Simulation summary

At the r²SCAN level, an additional nickel atom in the amorphous Al2SiO5 matrix (mean over cells' lowest sites) (remark: not checked against measurements; a learned potential made the glass; inside a band) shows an E(+3/+2) - E_VBM of -1.05 eV. According to HISS, a Se–Cl defect pair (Se_{Si}–Cl_{i}) in diamond cubic Si (space group No. 227) (net spin 0 μB at charge +1 and 1 μB at charge 0) (remark: it has rearranged away from the named sites; depends on the cell's size; this method missed its lab check) has an E(+1/0) - E_VBM of 1.36 eV and an E_CBM - E(+1/0) of 0.06 eV. At the B3LYP-D4/C-PCM with 12 explicit outer waters level, [Ce(H2PO4)2(H2O)6]+ in aqueous media (square antiprismatic, doublet, ligand bound by 2 phosphoryl O, protonated at phosphoryl O ×4; ligand, in any protonation state: phosphate) shows an average bond distance between Ce and the phosphoryl O of the ligand of 2.434 Å, a Ce–water bond distance (avg.) of 2.616 Å, a number of solute–outer water hydrogen bonds with the solute as donor of 11 and a hydrogen-bond number NHB (donor: outer waters, acceptor: solute) of 9. According to r2SCAN on HSE06 geometries, a N–Y defect pair (N_{O}–Y_{Zr}) in monoclinic ZrO2 (space group No. 14) (charge -1, spin 1/2, on the O site with 4 Zr at a mean 2.21 Å, about C1 symmetry, nucleus: N with 3 Zr at 2.17 to 2.25 Å and 1 Y at 2.46 Å, part of the defect and with the most spin) (remark: this charge is never the stable one) has a ¹⁴N quadrupole coupling constant e²qQ/h of 5.87 MHz and a spin-up minus spin-down electron count in the atom's Voronoi cell of 0.798 electrons. At the harmonic transition-state theory on RPBE//rev-vdW-DF2 level, the reaction Si3H8* → SiH3SiH2SiH2* + H* on Si-terminated IrSi(011) (axes b < a < c) precovered with 2.5 CH2CHCH2 per nm² (1.57 nm² cell) (remark: the layer rearranges into a higher form than its reference, and a lower one may exist; an adsorbate has partly split; an adsorbed state may be short-lived; the saddle has no imaginary mode on a rigid slab; the saddle is mainly another motion than the bond's breaking) shows a common logarithm of the rate constant of the back reaction in s⁻¹ per site, at 300 °C and unit coverages of 3.9. According to DD-r2SCAN, an In–vacancy defect pair (In_{Ge}–V_{Ge}) in diamond-cubic Ge (in its lowest form at each charge) (remark: the spin is unsure) has a relaxation volume in charge state -1 with the Fermi level at the valence band maximum of -15.7 Å3, a relaxation volume ΔV_rel of the -1 charge state, Fermi energy at the conduction band edge of -23.4 Å3, a ∂E^f/∂ε_biax, (001) plane, tensile ε > 0, q = -1, EF = VBM of 94 meV/%, a minimum ∂E_form/∂ε over orientations, uniaxial tension along [110] with lateral relaxation, charge state -1, Fermi level at Ev of -6 meV/% and a maximum strain derivative of the defect formation energy over orientations, uniaxial tension along [110], charge state -1, Fermi level at the VBM of 99 meV/%. At the r²SCAN level, a Zn atom (neighbours O at 1.88, 1.94, 2.03 and 2.12 Å; nearest metal Ga at 2.81 Å; 2.55 Å from the defect) at an O vacancy (charge +2; the missing O was bonded to 1 Ga and 2 Zn; nearest metals Zn at 2.5 Å, Zn at 2.5 Å, Ga at 2.8 Å, Ga at 3.1 Å and Ga at 3.4 Å) in amorphous Ga-Zn oxide (Ga:Zn = 1:1) (remark: not checked against measurements; a learned potential made the glass; includes a lasting rearrangement of the glass; without the cell's charged background, about 0.2 eV higher per unit of positive charge; with the core hole its sign may differ) shows a Zn 1s binding energy shift without final-state effects, relative to the Zn average in the defect-free film of 0.51 eV and an initial-state contribution to the Zn 1s binding energy shift, referenced to the same atom with no defect present of 0.48 eV. According to ωB97M-V/C-PCM//B3LYP-D4, aqueous Ge-Si scission with HF as the etching species (GeH2(SiH3)-SiH3 cluster for SiGe) (2 further explicit waters, etchant at 1 mol/L, direct path with no adduct) (remark: this method missed its lab check) has a reactant-complex free energy at 25 °C, referenced to the free reactants of 40.7 kJ/mol, a G_rel of the TS (Ge–F formation + Ge–Si scission + 3 H transfers, 25 °C, zero at isolated reactants) of 210.2 kJ/mol and a Gibbs free energy of the product complex relative to the separated reactants at 25 °C of 19.4 kJ/mol. According to TASK, an N vacancy with added H and F near the interface of Al2O3 on GaN(0001) (1.5 Å into the GaN from interface 1, the Ga face, (0001), of GaN against Al2O3) (remark: one site in one model; one charge is only metastable; includes a wider rearrangement of the stack; an unsure charge correction; the same calculation in HSE06 missed its lab check) has an Et − Ev (-1/-3), GaN of 3.64 eV and an Et − Ev (-2/-3), GaN of 3.64 eV. According to PBEsol ΔSCF on r2SCAN+rVV10 geometries, a surface Ti atom (bonded to H and 5 N; level with the adsorbate-free surface's top heavy atom) beside the adsorbed product of the step H2O → OH* + H* (H2O dissociates at a bond to H) on clean TiN(100) surface (coverage 0.86 per nm²) (remark: its lab check passed, but had no case like this; its calibration, in a metal, may not carry over; the product may have lower forms) has a BE(Ti 2p3/2) relative to the Fermi edge with single-line experimental calibration of 454.86 eV. According to HSE06 on r2SCAN geometries, an O atom (bonded to 3 In and 1 Ga at 1.86 to 2.32 Å) in amorphous In-Ga-Zn oxide (In:Ga:Zn = 3:2:1) (defect-free, quenched sample 6) (remark: such values missed their lab check; a learned potential made the glass) has a ¹⁷O quadrupole coupling C_Q (eQV_zz/h) of -3.63 MHz. At the r2SCAN ΔSCF on r2SCAN+rVV10 geometries level, an N atom (in C8H24N4Ta; bonded to 2 C and Ta) of the adsorbed product of the step O-H* + Ta(NMe2)5 → O-Ta(NMe2)4* + HNMe2 on bixbyite-phase In2O3(111) after hydroxylation, with 3.4 OH/nm² in bridging positions (coverage 0.56 per nm²) (remark: its lab check passed, but had no case like this; the product may have lower forms) shows a N 1s core-level binding energy (CLBE, from the surface's pre-adsorption vacuum level, aligned to one measured peak) of 403.05 eV. At the RPBE ΔSCF on r2SCAN+rVV10 geometries level, a C atom (in C7H9; bonded to 3 H and C) of the adsorbed product of the step Ru(EtCp)2 → Ru(EtCp)* + EtCp* on Ru(0001) (clean surface) (coverage 0.99 per nm²) (remark: not checked against measurements; the product may have lower forms) shows a core-level C 1s binding-energy shift (relative to C bonded to 3 H and C in gaseous Ru(EtCp)2, after adding the adsorbate-free surface's work function) of -0.41 eV. At the r2SCAN+rVV10 level, a surface Hf atom (bonded to 6 O, and to Si of the adsorbate; 1.8 Å below the adsorbate-free surface's top heavy atom) beside intact adsorbed SiF2 on monoclinic HfO2(-111) hydroxylated to 2.3 bridged and 2.3 terminal OH groups/nm² (coverage 0.76 per nm²) shows a smallest bond length d(Hf–O) of 2.07 Å, a longest Hf-O bond distance of 2.26 Å and a d(Hf–Si_ads) of 2.82 Å. At the r2SCAN+rVV10 level, the etch step (*O)3Si(NH2) + HCl(g) → (*O)3SiCl + NH3(g) (HCl replacing NH2) on NH2-terminated α-cristobalite SiO2(101) at 4.9 NH2 nm⁻² (1.63 nm² cell) (remark: the saddle covers only a later part of the step; the surface is metastable, as it has a lower form) shows an out-of-plane dipole change per cell at the transition state (relative to the surface before reaction, positive outwards) of -0.41 e Å. According to r²SCAN, a Zn atom (bonded to 4 O; 3.97 Å from the defect) at an O vacancy holding two H (charge +2; as one H on metal and a hydroxyl; the missing O was bonded to 2 Ga and 1 Zn; nearest metals Ga at 1.8 Å, Ga at 2.1 Å, Zn at 2.5 Å, Ga at 2.9 Å and Ga at 3.1 Å) in amorphous Ga-Zn mixed oxide with a molar Ga-to-Zn ratio of 5:1 (remark: not checked against measurements; a learned potential made the glass; without the cell's charged background, about 0.2 eV higher per unit of positive charge; with the core hole its sign may differ) has a Zn 1s binding energy shift without final-state effects, relative to the Zn average in the defect-free film of 0.42 eV and an initial-state contribution to the Zn 1s binding energy shift, referenced to the same atom with no defect present of 0.08 eV.